- Ru(0001), with a quarter layer of O in hcp hollows (2×2), surface Ru atom (bonded to 12 Ru; 3.2 Å below the surface's top heavy atom; one of 16 alike): r²SCAN on r²SCAN+rVV10 geometries Q_Bader of Ru (ground state) 0.05 e, Bader charge of Ru with the core hole (hole charge included) -0.26 e, difference between the highest and lowest initial-state Ru 3d5/2 shifts of like atoms 0.12 eV